{"compound": "CoPt2Ni", "space_group": "Pmmm", "system": "(110) surface, 4.3 Å film", "method": "PBE", "calculated band-gap energy [eV]": 0.00}